formula; symmetry; system; theory; remark; ΔE vs. the calculation with initially parallel spins [meV per Mn atom]
MnSnSe4; P2/m, no. 10; udud magnetic order; r2SCAN+rVV10; doubtful; 55.21
MnCoSn2; P6/mmm, no. 191; 120° spin structure; LDA; doubtful; 76.68
CMn2; C2/m, no. 12; AFM ↑↑↓↓; WC; doubtful: it includes the strain energy of another functional's geometry; 7.077
Mn3Si; P6_3/mmc, no. 194; uud state; r2SCAN; doubtful; -83.55
Tl2CuMnCl6; C2/m, no. 12; uud state; HSE12; doubtful; 74.17
MnZn3Te4; R3m, no. 160; uud state; TPSSh; doubtful: the k-mesh, or the interpolation on it, may be too coarse; -10.89
CsAuMnTe2; Cmme, no. 67; spiral order, spins rotating in 120° steps; HSE06; doubtful: the k-mesh, or the interpolation on it, may be too coarse; -107.8
ThMn2Si2; I4/mmm, no. 139; uud state; HSE06; doubtful: it includes the strain energy of another functional's geometry; 213.1